Compound; System; Method; Remark; Energetically favoured charge state with E_F at the top of the GaN valence band [e]; Lowest-energy charge state with the Fermi level at the GaN CBM [e]
C on N's site with added H near the interface of Al2O3 on GaN(0001); 1.5 Å inside GaN from interface 1, Al2O3/GaN on the (0001) Ga face; HISS; "one site in one model; shallow levels aren't counted; includes a wider rearrangement of the stack; its depth differs with its charge"; 4; 0.00